DFT results

According to r2SCAN, Al6RhMg2 (P-3m1, #164) has a plasma frequency ω_p of 4.84 eV, a root-mean-square Fermi velocity of 7.13 ×10⁵ m/s, an electrical resistivity times electron MFP of 16.1 ×10⁻¹⁶ Ω m², a minimum unscreened plasma frequency of 4.21 eV, a maximum plasma frequency of 5.12 eV and a resistivity scaling figure of merit ρλ for the best axis of 14.5 ×10⁻¹⁶ Ω m².
According to r2SCAN, BaAuSn2Ge (I4mm) has a plasma frequency ω_p of 4.61 eV, a root-mean-square Fermi velocity of 10.6 ×10⁵ m/s, an electrical resistivity times electron MFP of 25.8 ×10⁻¹⁶ Ω m², a minimum unscreened plasma frequency of 2.13 eV, a maximum plasma frequency of 5.44 eV and a resistivity scaling figure of merit ρλ for the best axis of 19.1 ×10⁻¹⁶ Ω m².
At the r²SCAN+rVV10 level, La6SbAs2Se3 (C2/m, #12) shows a plasma frequency ω_p of 3.60 eV, a root-mean-square Fermi velocity of 6.11 ×10⁵ m/s, an electrical resistivity times electron MFP of 24.2 ×10⁻¹⁶ Ω m², a minimum unscreened plasma frequency of 3.37 eV, a maximum plasma frequency of 3.87 eV and a resistivity scaling figure of merit ρλ for the best axis of 21.5 ×10⁻¹⁶ Ω m².
At the r2SCAN level, Ga5CoCa (P4/mmm, #123) shows a plasma frequency ω_p of 4.74 eV, a root-mean-square Fermi velocity of 6.59 ×10⁵ m/s, an electrical resistivity times electron MFP of 15.3 ×10⁻¹⁶ Ω m², a minimum unscreened plasma frequency of 4.08 eV, a maximum plasma frequency of 5.03 eV and a resistivity scaling figure of merit ρλ for the best axis of 13.5 ×10⁻¹⁶ Ω m².
According to r2SCAN, Zr6Os7Al16 (Fm-3m) has a plasma frequency ω_p of 2.02 eV, a root-mean-square Fermi velocity of 2.03 ×10⁵ m/s and an electrical resistivity times electron MFP of 28.8 ×10⁻¹⁶ Ω m².
At the r2SCAN level, InGa5Al (P4/mmm) shows a plasma frequency ω_p of 8.82 eV, a root-mean-square Fermi velocity of 13.0 ×10⁵ m/s, an electrical resistivity times electron MFP of 8.71 ×10⁻¹⁶ Ω m², a minimum unscreened plasma frequency of 7.83 eV, a maximum plasma frequency of 9.27 eV and a resistivity scaling figure of merit ρλ for the best axis of 7.97 ×10⁻¹⁶ Ω m².
At the r2SCAN level, SnAg3Mg3 (P63/m, #176) shows a plasma frequency ω_p of 4.87 eV, a root-mean-square Fermi velocity of 7.94 ×10⁵ m/s, an electrical resistivity times electron MFP of 18.0 ×10⁻¹⁶ Ω m², a minimum unscreened plasma frequency of 4.76 eV, a maximum plasma frequency of 5.08 eV and a resistivity scaling figure of merit ρλ for the best axis of 16.3 ×10⁻¹⁶ Ω m².
According to r2SCAN, AgNi2Se3 (P-3m1) has a plasma frequency ω_p of 1.07 eV, a root-mean-square Fermi velocity of 3.02 ×10⁵ m/s, an electrical resistivity times electron MFP of 147 ×10⁻¹⁶ Ω m², a minimum unscreened plasma frequency of 0.66 eV, a maximum plasma frequency of 1.23 eV and a resistivity scaling figure of merit ρλ for the best axis of 116 ×10⁻¹⁶ Ω m².
At the r2SCAN level, Al2Pd4HfLa (P-6m2, #187) shows a plasma frequency ω_p of 4.17 eV, a root-mean-square Fermi velocity of 4.24 ×10⁵ m/s, an electrical resistivity times electron MFP of 13.6 ×10⁻¹⁶ Ω m², a minimum unscreened plasma frequency of 2.49 eV, a maximum plasma frequency of 4.79 eV and a resistivity scaling figure of merit ρλ for the best axis of 10.6 ×10⁻¹⁶ Ω m².
At the r²SCAN+U level, Fe2Ca2O7 (Fd-3m, #227) shows a plasma frequency ω_p of 0.67 eV, a root-mean-square Fermi velocity of 1.29 ×10⁵ m/s, an electrical resistivity times electron MFP of 163 ×10⁻¹⁶ Ω m² and a spin polarization P of the electric current of 100 %.
According to r2SCAN, In2IrMg6 (P-62m, #189) has a plasma frequency ω_p of 4.83 eV, a root-mean-square Fermi velocity of 8.13 ×10⁵ m/s, an electrical resistivity times electron MFP of 18.3 ×10⁻¹⁶ Ω m², a minimum unscreened plasma frequency of 4.66 eV, a maximum plasma frequency of 5.13 eV and a resistivity scaling figure of merit ρλ for the best axis of 16.4 ×10⁻¹⁶ Ω m².
According to r2SCAN, Ga3Ag3La (P21/m, #11) has a plasma frequency ω_p of 4.02 eV, a root-mean-square Fermi velocity of 5.79 ×10⁵ m/s, an electrical resistivity times electron MFP of 18.8 ×10⁻¹⁶ Ω m², a minimum unscreened plasma frequency of 2.93 eV, a maximum plasma frequency of 4.84 eV and a resistivity scaling figure of merit ρλ for the best axis of 13.3 ×10⁻¹⁶ Ω m².
At the r2SCAN level, MnTi6Ge2 (P-62m, #189) shows a plasma frequency ω_p of 2.87 eV, a root-mean-square Fermi velocity of 2.60 ×10⁵ m/s, an electrical resistivity times electron MFP of 16.3 ×10⁻¹⁶ Ω m², a minimum unscreened plasma frequency of 1.85 eV, a maximum plasma frequency of 4.23 eV and a resistivity scaling figure of merit ρλ for the best axis of 7.73 ×10⁻¹⁶ Ω m².
According to r2SCAN, MgAg3Zn3 (P63/m) has a plasma frequency ω_p of 6.90 eV, a root-mean-square Fermi velocity of 10.7 ×10⁵ m/s, an electrical resistivity times electron MFP of 11.6 ×10⁻¹⁶ Ω m², a minimum unscreened plasma frequency of 6.18 eV, a maximum plasma frequency of 8.16 eV and a resistivity scaling figure of merit ρλ for the best axis of 8.76 ×10⁻¹⁶ Ω m².
According to r2SCAN, Sn3La5O (I4/mcm, #140) has a plasma frequency ω_p of 1.40 eV, a root-mean-square Fermi velocity of 2.30 ×10⁵ m/s, an electrical resistivity times electron MFP of 64.4 ×10⁻¹⁶ Ω m², a minimum unscreened plasma frequency of 1.00 eV, a maximum plasma frequency of 1.56 eV and a resistivity scaling figure of merit ρλ for the best axis of 54.3 ×10⁻¹⁶ Ω m².
According to r2SCAN, YTaFe (P4/nmm) has a plasma frequency ω_p of 3.60 eV, a root-mean-square Fermi velocity of 3.58 ×10⁵ m/s, an electrical resistivity times electron MFP of 14.5 ×10⁻¹⁶ Ω m², a minimum unscreened plasma frequency of 1.93 eV, a maximum plasma frequency of 4.20 eV and a resistivity scaling figure of merit ρλ for the best axis of 11.0 ×10⁻¹⁶ Ω m².
At the r2SCAN level, Zr5Ge3P (P63/mcm, #193) shows a plasma frequency ω_p of 3.00 eV, a root-mean-square Fermi velocity of 4.12 ×10⁵ m/s, an electrical resistivity times electron MFP of 23.3 ×10⁻¹⁶ Ω m², a minimum unscreened plasma frequency of 2.58 eV, a maximum plasma frequency of 3.70 eV and a resistivity scaling figure of merit ρλ for the best axis of 16.0 ×10⁻¹⁶ Ω m².
At the r2SCAN level, Ni3Sc2B6 (Cmmm, #65) shows a plasma frequency ω_p of 3.57 eV, a root-mean-square Fermi velocity of 3.36 ×10⁵ m/s, an electrical resistivity times electron MFP of 14.7 ×10⁻¹⁶ Ω m², a minimum unscreened plasma frequency of 2.86 eV, a maximum plasma frequency of 3.94 eV and a resistivity scaling figure of merit ρλ for the best axis of 11.2 ×10⁻¹⁶ Ω m².
According to r2SCAN, Ga2Pd2Ir (Cmmm, #65) has a plasma frequency ω_p of 5.29 eV, a root-mean-square Fermi velocity of 9.99 ×10⁵ m/s, an electrical resistivity times electron MFP of 18.0 ×10⁻¹⁶ Ω m², a minimum unscreened plasma frequency of 4.75 eV, a maximum plasma frequency of 5.71 eV and a resistivity scaling figure of merit ρλ for the best axis of 14.8 ×10⁻¹⁶ Ω m².
According to r2SCAN, AlPt3Ni (Cmcm, #63) has a plasma frequency ω_p of 4.86 eV, a root-mean-square Fermi velocity of 4.71 ×10⁵ m/s, an electrical resistivity times electron MFP of 12.2 ×10⁻¹⁶ Ω m², a minimum unscreened plasma frequency of 3.97 eV, a maximum plasma frequency of 5.29 eV and a resistivity scaling figure of merit ρλ for the best axis of 9.87 ×10⁻¹⁶ Ω m².
At the r2SCAN level, NiCrHf2 (P4/mmm, #123) shows a plasma frequency ω_p of 4.56 eV, a root-mean-square Fermi velocity of 3.96 ×10⁵ m/s, an electrical resistivity times electron MFP of 10.0 ×10⁻¹⁶ Ω m², a minimum unscreened plasma frequency of 4.56 eV, a maximum plasma frequency of 4.57 eV and a resistivity scaling figure of merit ρλ for the best axis of 9.96 ×10⁻¹⁶ Ω m².
At the r2SCAN level, Ir4Ni5W (P-1, #2) shows a plasma frequency ω_p of 3.78 eV, a root-mean-square Fermi velocity of 2.71 ×10⁵ m/s, an electrical resistivity times electron MFP of 10.3 ×10⁻¹⁶ Ω m², a minimum unscreened plasma frequency of 3.06 eV, a maximum plasma frequency of 4.50 eV and a resistivity scaling figure of merit ρλ for the best axis of 7.83 ×10⁻¹⁶ Ω m².
According to r2SCAN, Pd2Ag2Zn (I4/mmm) has a plasma frequency ω_p of 6.92 eV, a root-mean-square Fermi velocity of 10.9 ×10⁵ m/s, an electrical resistivity times electron MFP of 11.6 ×10⁻¹⁶ Ω m², a minimum unscreened plasma frequency of 6.84 eV, a maximum plasma frequency of 7.09 eV and a resistivity scaling figure of merit ρλ for the best axis of 11.4 ×10⁻¹⁶ Ω m².
According to r2SCAN, AlGa2Ta2 (C2/c, #15) has a plasma frequency ω_p of 3.71 eV, a root-mean-square Fermi velocity of 4.53 ×10⁵ m/s, an electrical resistivity times electron MFP of 16.9 ×10⁻¹⁶ Ω m², a minimum unscreened plasma frequency of 3.48 eV, a maximum plasma frequency of 4.01 eV and a resistivity scaling figure of merit ρλ for the best axis of 14.5 ×10⁻¹⁶ Ω m².